Formula  Space group  System  Functional  Remark  Result
gaseous PtMe3(OH)  -  name: hydroxotrimethylplatinum  binary-encounter-Bethe (BEB) theory on Hartree-Fock orbitals with an ωB97M-V threshold  not checked against measurements; Hartree-Fock's electronic state may differ from DFT's  total EI cross section (10 eV) 0.149 Å²; total EI cross section (12 eV) 0.468 Å²; total EI cross section (15 eV) 1.78 Å²; total EI cross section (20 eV) 5.30 Å²; total EI cross section (30 eV) 10.6 Å²; total EI cross section (50 eV) 15.2 Å²
bare Si0.5Ge0.5(100), with buckled dimers (p(2×2))  -  reaction Si2H6 → SiH3* + SiH3*, 1.22 nm² cell, gas at 10 Pa  transition-state theory on rev-vdW-DF2//r²SCAN+rVV10  this method missed its lab check on sticking probabilities; a lower path may exist; one random arrangement of the alloy; with estimated vibrations  base-10 logarithm of the per-site net rate in s⁻¹ at 150 °C, assuming no competing reactions -3.2; base-10 logarithm of the per-site net rate in s⁻¹ at 250 °C, assuming no competing reactions -2.7; base-10 logarithm of the per-site net rate in s⁻¹ at 350 °C, assuming no competing reactions -2.3; base-10 logarithm of the per-site net rate in s⁻¹ at 450 °C, assuming no competing reactions -2.0
gas-phase dissociative ionization e⁻ + RhCp(C4H6) → RhCp⁺ + 1,3-C4H6 + 2 e⁻  -  ligand: butadiene  ωB97M-V//ωB97X-D3(BJ)  not checked against measurements  minimum energy thermochemically required for the reaction at 0 K 9.62 eV
ZB indium phosphide  -  Nb_{In}  HSE06 hybrid DFT  a charge may not be stable  upper limit of the stable charge-state range 2 e
bare β-Ga2O3(010)  -  O atom (in ClMoO2; bonded to Mo, and to Ga of the surface) of the adsorbed product of the step MoO2Cl2 → MoO2Cl* + Cl*, coverage 0.73 per nm²  r²SCAN ΔSCF on r²SCAN+rVV10 geometries  not checked against measurements; the surface is metastable, as it has a lower form; the product may have lower forms  O 1s binding energy shift relative to O bonded to Mo in gas-phase MoO₂Cl₂ -1.45 eV; ΔBE_initial(O 1s) vs. O bonded to Mo in MoO₂Cl₂(g) -0.08 eV; final-state relaxation contribution to the O 1s chemical shift from oxygen bonded to molybdenum in the free MoO₂Cl₂ molecule -1.37 eV
pristine p(2×2)-reconstructed Si(100) with buckled dimers  -  C atom (bonded to H and 2 O, and to Si of the surface) of intact adsorbed HCOOH, adsorbed at a surface density of 0.85 × 10¹⁴ per cm²  HSE06 ΔSCF on r²SCAN+rVV10 geometries  not checked against measurements; at best metastable, as a reacted form is lower  C 1s XPS chemical shift with respect to C bound to H and 2 O in gas-phase HCOOH -4.44 eV
amorphous mixed oxide of indium, gallium and zinc in the atomic proportions 1:3:2  -  Ga atom (neighbours O at 1.82, 1.83 and 1.84 Å; nearest metal Ga at 2.67 Å; 1.9 Å from the defect) with the most spin in its sphere at an O vacancy (charge +1; the missing O was bonded to 2 Ga and 1 Zn; nearest metals Ga at 1.9 Å, Ga at 1.9 Å, Zn at 2.8 Å, Ga at 3.2 Å and Ga at 3.3 Å)  LAK on r²SCAN geometries  a learned potential made the glass; this form is never the stable one in HSE06  s-orbital spin population in the atom's PAW sphere 0.055 electrons; p-orbital spin population in the atom's PAW sphere 0.093 electrons; d-orbital spin population in the atom's PAW sphere 0.014 electrons
amorphous HfO2 with 6.7 OH per nm²  -  reaction Hf(NMe2)4 → HfC8H24N4(H)* (in which the surface's O-H bond parts, with what it took from the surface in brackets; Hf(NMe2)4 = tetrakis(dimethylamido)hafnium) at a full inhibitor layer of 3-hexyne (bound by hexyne + H* → C6H11*; 2.5 per nm²), less one molecule per cell,, 1.19 nm² cell  optB88-vdW//r²SCAN+rVV10  not checked against measurements; one patch of a glass that a learned potential made  E(adsorbed products) − E(separated reactants) -1.83 eV
aqueous-phase [Al(C₆H₈N₃O₂)(H₂O)₃]2+  -  octahedral, singlet, ligand bound by 1 amine N, 1 carboxyl O and 1 ring N, protonated at ring N; ligand, in any protonation state: L-histidinate  B3LYP-D4/C-PCM with no outer waters  -  highest harmonic vibrational frequency 3800 1/cm
R3m InGaZnO₄ with Hf substituted for 6.25% of the In atoms (7.7×10²⁰ cm⁻³)  -  crystal with Ga and Zn in separate layers, periodic array of neutral dopants, at the undoped r2SCAN lattice, site symmetry 3m, no spin-orbit coupling  LAK on r²SCAN geometries  the same calculation in HSE06 missed its lab check; another form is close in energy, and other methods may prefer it  optical effective mass along the c axis (undoped host, rigid bands, same electron concentration) 0.400 m₀; in-plane (⊥ c) electron optical mass for the rigid-band host at equal carrier concentration 0.391 m₀
TaB2  P6/mmm  interstitial Al  r2SCAN meta-GGA  not checked against measurements; the ideal crystal is unstable in this method; it pushes an atom of B off its site  impurity formation energy of Al with μ_Al = E_bulk(Al) 8.11 eV
c-boron arsenide  -  V_B, q = -3, defect density 1×10²⁰ cm⁻³, RTA at 300 K, without phonon-carrier scattering  PBEsol (partly with r²SCAN force constants) + T-matrix and Boltzmann transport  the same calculation in r2SCAN missed its lab check on dopants that give free carriers; from a small supercell, whose images affect the defect strongly; a lower structure may have been missed; this charge state may not be the stable one  frequency below which phonons carry 50% of the heat 1.7 THz; MFP below which phonons contribute 50% of the lattice thermal conductivity 750 nm
gaseous Ge(OEt)4  -  name: tetraethoxygermane  ωB97M-V//ωB97X-D3(BJ)  not checked against measurements; the ion is at best metastable  AEA -0.02 eV; vertical detachment energy (VDE) of the anion 2.07 eV
the gas-phase dissociative electron attachment e⁻ + GeMe3(Me-amd) → GeMe2(Me-amd)⁻ + CH3  -  Me-amd: N,N'-dimethylacetamidinato  ωB97M-V//ωB97X-D3(BJ)  not checked against measurements  minimum energy thermochemically required for the reaction at 0 K 1.69 eV
amorphous SiO2 with 4.1 OH per nm²  -  reaction [C4H7O2]* + Ru(EtCp)2 → EtCp* + [C4H7O2]Ru(EtCp) (Ru(EtCp)2 = bis(ethylcyclopentadienyl)ruthenium) at a full inhibitor layer of butanoic acid (bound by nPrCOOH + OH* → C4H7O2* + H2O; 3.4 per nm²), less one molecule per cell,, 1.45 nm² cell, gas at 10 Pa  transition-state theory on rev-vdW-DF2//r²SCAN+rVV10  not checked against measurements; from a constrained structure, not a true saddle; one patch of a glass that a learned potential made; the slab has a lower form; with estimated vibrations  base-10 logarithm of the per-site net rate in s⁻¹ at 150 °C, assuming no competing reactions -43.8; base-10 logarithm of the per-site net rate in s⁻¹ at 250 °C, assuming no competing reactions -36.1; base-10 logarithm of the per-site net rate in s⁻¹ at 350 °C, assuming no competing reactions -30.8
amorphous mixed oxide of indium, gallium and zinc in the atomic proportions 5:1:3  -  O atom (neighbours Zn at 2.02 Å (which has 5 O), In at 2.15 Å (6 O), In at 2.22 Å (6 O), In at 2.22 Å (6 O); 2.43 Å from the defect) at interstitial H (charge 0; as H on metal; nearest metals Zn at 1.7 Å, In at 2.7 Å, In at 2.9 Å, Zn at 2.9 Å and In at 3.5 Å)  HSE06 on r²SCAN geometries  a learned potential made the glass; the structure isn't a minimum in HSE06; this form is never the stable one in HSE06  ¹⁷O Fermi contact term -42.9 MHz; smallest-magnitude ¹⁷O A-tensor principal component -24.0 MHz; intermediate-magnitude principal component of the oxygen-17 hyperfine interaction -24.3 MHz; ¹⁷O hyperfine coupling A_zz (largest-magnitude principal value) -80.3 MHz